Calculated properties

monoclinic CuAlBi₂P₂ [C2] by B3PW91 (remark: doubtful: the run may have ended in a false, metastable or unconverged electronic or spin state) -> calculated energy gap 0.0 eV
rhombohedral MgCdSn₂O₆ [R3], -2% biaxial strain in the (0001) plane by GGA-PBE -> lattice constant a 5.346 Å, c-axis length 14.90 Å, density ρ 6.352 g/cm^3, average distance from each atom to its closest neighbor 2.074 Å, minimum first-shell distance around Sn 2.049 Å, longest Sn bond length in the first coordination shell 2.138 Å
rhombohedral YInSc₂O₆ [R32] by mBJ -> calculated energy gap 4.1 eV
Zr2CSi [Pmm2] by GGA-PBE (remark: doubtful) -> density of electronic states g(E) within roughly 0.2 eV on either side of the Fermi level 0.343 states/eV per atom
orthorhombic Hf₃ZrO₈ [Amm2] by WC -> calculated smallest direct gap 4.418 eV
cubic Pd₃Al [Pm3̄m], on the lattice of Ni3Al by GGA-PBEsol -> frequency of the lowest Γ-point optical mode (negative values denote imaginary frequencies) 223.8 cm^-1
rhombohedral Si₄Ge₃Sn [R3m] by GGA-PBE -> ΔEf 0.1 eV atom⁻¹
rhombohedral ZrNb₃N₄ [R3̄m], at 6 GPa by PET-MAD-S 1.6 (machine-learned potential) -> volume per atom 11 Å³ per atom